{"formula": "monoclinic HfO2", "sg": "P21/c", "case": "Al on Hf's site next to Y on Hf's site, charge -1, spin 1/2, about C1 symmetry, nucleus: Y with 7 O at 2.14 to 2.53 Å, part of the defect, 2.53 Å from the atom with the most spin", "xc": "hybrid DFT (HSE06)", "remark": "this charge is never the stable one", "net spin on the atom (in its Voronoi cell) [electrons]": 0.009, "net s spin on the atom (in its PAW sphere) [electrons]": 0.001, "net p spin on the atom (in its PAW sphere) [electrons]": 0.009, "net d spin on the atom (in its PAW sphere) [electrons]": 0.004, "net f spin on the atom (in its PAW sphere) [electrons]": 0.001}
{"formula": "Si-I", "case": "complex of a substitutional Au impurity and a substitutional Te impurity, charge +1, spin 1, about C3v symmetry, nucleus: Si with 3 Si at 2.32 to 2.34 Å and 1 Au at 2.40 Å, 2.4 Å from the atom with the most spin, mean of 3 alike", "xc": "DD-PBE0 on HSE06 geometries", "remark": "the ground state is unsure", "net spin on the atom (in its Voronoi cell) [electrons]": 0.236}
{"formula": "4H-SiC", "sg": "P63mc", "case": "F on C's site next to vanadium (V, which isn't a vacancy) on Si's site, 4H polytype, charge -1, spin 3/2, on the hexagonal site of Si and the quasi-cubic site of C, about Cs symmetry, nucleus: Si with 3 C at 1.86 to 1.93 Å, 2.77 Å from the atom with the most spin, mean of 2 alike", "xc": "hybrid DFT (HSE06)", "net spin on the atom (in its Voronoi cell) [electrons]": 0.137, "net s spin on the atom (in its PAW sphere) [electrons]": 0.014, "net p spin on the atom (in its PAW sphere) [electrons]": 0.048, "net d spin on the atom (in its PAW sphere) [electrons]": 0.006}
{"formula": "hafnon (HfSiO4)", "case": "complex of a F-for-O substitution and a Ti-for-Hf substitution, charge 0, spin 1/2, about Cs symmetry, nucleus: O with 1 Si at 1.62 Å, 1 Ti at 2.01 Å and 1 Hf at 2.21 Å, 2.01 Å from the atom with the most spin", "xc": "r2SCAN on HSE06 geometries", "net spin on the atom (in its Voronoi cell) [electrons]": 0.014}
{"formula": "rutile (TiO2)", "case": "Rh-for-Ti substitution, charge +1, spin 1, about Cs symmetry, nucleus: Ti with 6 O at 1.92 to 2.04 Å, 2.99 Å from the atom with the most spin, mean of 2 alike", "xc": "PBEsol on HSE06 geometries", "net spin on the atom (in its Voronoi cell) [electrons]": -0.003}
{"formula": "cubic GaAs", "case": "complex of a C-for-As substitution and an As monovacancy, charge +1, spin 1/2, about Cs symmetry, nucleus: Ga with 3 As at 2.44 to 2.45 Å, with the most spin", "xc": "r2SCAN on HSE06 geometries", "remark": "this charge is never the stable one", "net spin on the atom (in its Voronoi cell) [electrons]": 0.363}
{"formula": "monoclinic ZrO2", "case": "complex of a Nb-for-Zr substitution and a Si-for-Zr substitution, charge 0, spin 1/2, about C1 symmetry, nucleus: Zr with 7 O at 2.03 to 2.36 Å, 3.5 Å from the atom with the most spin", "xc": "PBEsol on HSE06 geometries", "net spin on the atom (in its Voronoi cell) [electrons]": 0.005}
{"formula": "HfZrO4", "sg": "Pc", "case": "N on O's site next to Ti on Hf's site, polar orthorhombic phase, Hf and Zr in alternate (001) planes, charge 0, spin 1/2, on the O site with 2 Hf and 1 Zr at a mean 2.11 Å, about C1 symmetry, nucleus: Ti with 1 N at 1.94 Å and 6 O at 2.02 to 2.32 Å, part of the defect, 1.94 Å from the atom with the most spin", "xc": "hybrid DFT (HSE06)", "remark": "this charge is never the stable one", "net spin on the atom (in its Voronoi cell) [electrons]": -0.018, "net s spin on the atom (in its PAW sphere) [electrons]": -0.002, "net p spin on the atom (in its PAW sphere) [electrons]": -0.002, "net d spin on the atom (in its PAW sphere) [electrons]": -0.021}
{"formula": "α-Al2O3", "case": "complex of a Hf-for-Al substitution and a N-for-O substitution, charge -1, spin 1/2, about C1 symmetry, nucleus: O with 3 Al at 1.79 to 1.99 Å and 1 Hf at 2.08 Å, 2.08 Å from the atom with the most spin", "xc": "r2SCAN on HSE06 geometries", "net spin on the atom (in its Voronoi cell) [electrons]": 0.072}
{"formula": "diamond-cubic Ge", "sg": "Fd-3m", "case": "interstitial Zn, at the measured lattice, charge +1, spin 1/2, about Td symmetry, nucleus: Ge with 4 Ge at 2.45 to 2.51 Å and 1 Zn at 2.57 Å, 2.57 Å from the atom with the most spin, mean of 4 alike", "xc": "hybrid DFT (HSE06)", "remark": "probably depends on the cell's size", "net spin on the atom (in its Voronoi cell) [electrons]": 0.018, "net s spin on the atom (in its PAW sphere) [electrons]": 0.008, "net p spin on the atom (in its PAW sphere) [electrons]": -0.005, "net d spin on the atom (in its PAW sphere) [electrons]": 0.008}
{"formula": "hexagonal La2O3", "sg": "P-3m1", "case": "complex of a F-for-O substitution and a N-for-O substitution, charge -1, spin 1/2, on the O site with 6 La at a mean 2.73 Å and the O site with 4 La at a mean 2.39 Å, about Cs symmetry, nucleus: La with 7 O at 2.31 to 2.77 Å, 3.96 Å from the atom with the most spin", "xc": "DD-PBE0 on HSE06 geometries", "remark": "this charge is never the stable one; the defect's images may have set the spin's place", "net spin on the atom (in its Voronoi cell) [electrons]": 0.006}
{"formula": "zinc-blende GaP", "sg": "F-43m", "case": "Si on Ga's site next to a vacancy of Ga, charge -1, spin 1/2, about C1 symmetry, nucleus: P with 4 Ga at 2.36 to 2.38 Å, 3.84 Å from the atom with the most spin, the lower in isotropic coupling's size of 2 such", "xc": "PBEsol on HSE06 geometries", "net spin on the atom (in its Voronoi cell) [electrons]": 0.042}
{"formula": "β-Si3N4", "sg": "P63/m", "case": "complex of a Mg-for-Si substitution and a Si-on-N antisite defect, charge -2, spin 1/2, on the N site with 3 Si at a mean 1.74 Å, about Cs symmetry, nucleus: Si with 4 N at 1.75 to 1.76 Å, 2.83 Å from the atom with the most spin", "xc": "hybrid DFT (HSE06)", "net spin on the atom (in its Voronoi cell) [electrons]": 0.029, "net s spin on the atom (in its PAW sphere) [electrons]": -0.001, "net d spin on the atom (in its PAW sphere) [electrons]": 0.005}
{"formula": "α-quartz SiO2", "sg": "P3221", "case": "B on Si's site next to interstitial Li, charge -1, spin 1/2, about C1 symmetry, nucleus: Si with 4 O at 1.60 to 1.63 Å, 3.17 Å from the atom with the most spin", "xc": "PBEsol on HSE06 geometries", "remark": "this charge is never the stable one", "net spin on the atom (in its Voronoi cell) [electrons]": 0.015}
{"formula": "tetragonal rutile SnO2", "case": "complex of a Zn-for-Sn substitution and an O monovacancy, charge +1, spin 1/2, about Cs symmetry, nucleus: Sn with 6 O at 2.02 to 2.15 Å, 2.15 Å from the atom with the most spin", "xc": "PBEsol on HSE06 geometries", "net spin on the atom (in its Voronoi cell) [electrons]": -0.005}
{"formula": "cubic Y2O3", "sg": "Ia-3", "case": "F on O's site next to interstitial H, charge -1, spin 1/2, about C1 symmetry, nucleus: Y with 6 O at 2.25 to 2.38 Å, 3.75 Å from the atom with the most spin", "xc": "hybrid DFT (HSE06)", "net spin on the atom (in its Voronoi cell) [electrons]": 0.127, "net s spin on the atom (in its PAW sphere) [electrons]": 0.005, "net p spin on the atom (in its PAW sphere) [electrons]": 0.020, "net d spin on the atom (in its PAW sphere) [electrons]": 0.059, "net f spin on the atom (in its PAW sphere) [electrons]": 0.004}
{"formula": "C", "sg": "Fd-3m", "case": "Pd on C's site, charge -2, spin 1, about C3v symmetry, nucleus: C with 4 C at 1.54 to 1.56 Å, 2.97 Å from the atom with the most spin, mean of 3 alike", "xc": "r2SCAN on HSE06 geometries", "net spin on the atom (in its Voronoi cell) [electrons]": 0.017}
{"formula": "zinc-blende SiGe", "sg": "F-43m", "case": "Ni on Si's site, an ordered alloy, charge +1, spin 1/2, about C3v symmetry, nucleus: Ge with 4 Si at 2.40 Å, 6.04 Å from the atom with the most spin, mean of 3 alike", "xc": "r2SCAN on HSE06 geometries", "remark": "sensitive to the k-mesh", "net spin on the atom (in its Voronoi cell) [electrons]": 0.023}
{"formula": "wurtzite GaN", "sg": "P63mc", "case": "Be on Ga's site next to P on N's site, charge 0, spin 1/2, about Cs symmetry, nucleus: Ga with 3 N at 1.92 to 1.94 Å and 1 P at 2.24 Å, 2.24 Å from the atom with the most spin, mean of 2 alike", "xc": "r2SCAN on HSE06 geometries", "net spin on the atom (in its Voronoi cell) [electrons]": 0.011}
{"formula": "wurtzite AlN", "case": "Ir-for-Al substitution, charge +1, spin 1/2, about C1 symmetry, nucleus: Ir with 4 N at 1.97 to 2.06 Å, part of the defect and with the most spin", "xc": "r2SCAN on HSE06 geometries", "net spin on the atom (in its Voronoi cell) [electrons]": 0.547}